First-principles data

- Ga4C3 (R-3m), -1.6% biaxial strain in the (0001) plane: HSE06 (remark: without LO-TO splitting) top zone-centre optical mode 697 cm-1
- TiRuRhSn (F-43m): PBEsol (remark: without LO-TO splitting) top zone-centre optical mode 206 cm-1
- GaSb2O4Br (P4/mmm): PBEsol (remark: without LO-TO splitting) top zone-centre optical mode 590 cm-1
- MgLuCu2 (Fm-3m): r2SCAN (remark: without LO-TO splitting) top zone-centre optical mode 243 cm-1
- Hg3NI3 (Pm): HSE06 (remark: without LO-TO splitting) top zone-centre optical mode 545 cm-1
- CsIrSe2 (P63/mmc): r2SCAN (remark: without LO-TO splitting) top zone-centre optical mode 214 cm-1
- Li6AgAuO2 (P-6m2): HSE06 (remark: without LO-TO splitting) top zone-centre optical mode 704 cm-1
- Y2NiZn (P4/mmm): LDA (remark: without LO-TO splitting) top zone-centre optical mode 183 cm-1